Computed values

Mo(110) with 5.4 Cl per nm² on its terrace, etch step *MoOCl + *Cl → MoOCl2(g) (the Mo is an adatom, and takes Cl from the terrace), 1.12 nm² cell by RPBE//r2SCAN+rVV10 (remark: not checked against measurements; the open-shell product is less sure) -> ΔEr for forming the separated products 2.60 eV, reaction energy of the product desorption step 2.63 eV